Within DFT-r2SCAN, Hg₃ZnS₃Te [Pm, No. 6] (remark: without LO-TO splitting) is found to have a highest zone-center phonon of 299 cm-1. Within DFT-r2SCAN, Sc₄Al₃GaO₁₂ [P-1, No. 2] (remark: without LO-TO splitting) is found to have a highest zone-center phonon of 721 cm-1. half-Heusler ScAuSn [F-43m, No. 216] was studied in DFT-PBEsol (remark: without LO-TO splitting), where its highest zone-center phonon equals 208 cm-1. MgHgSn2P4 [I-4] (+0.8% uniaxial strain along [001]) was studied in DFT-PBEsol (remark: without LO-TO splitting), where its highest zone-center phonon equals 362 cm-1. KInS [P2₁/m, No. 11] was studied in DFT-PBEsol (remark: without LO-TO splitting), where its highest zone-center phonon equals 226 cm-1. Cs2Sn2PSb [P3m1] was studied in DFT-r2SCAN (remark: without LO-TO splitting), where its highest zone-center phonon equals 256 cm-1. Cu₆SnWSe₄S₄ [Imm2, No. 44] was studied in DFT-HSE06 (remark: without LO-TO splitting), where its highest zone-center phonon equals 442 cm-1. RbK2H2F [I4/mmm] (-0.75% biaxial strain in the (001) plane) was studied in DFT-PBEsol (remark: without LO-TO splitting), where its highest zone-center phonon equals 731 cm-1.